Q: What does RPBE on r2SCAN geometries give for Rh migration by the vacancy mechanism in NiAl [Pm-3m] (on Al's site, paired with a vacancy of Al) (remark: the same calculation in r2SCAN missed its lab check; a lower, disordered structure isn't counted; an upper bound)?
A: The activation energy of diffusion at a fixed vacancy concentration is 1.66 eV.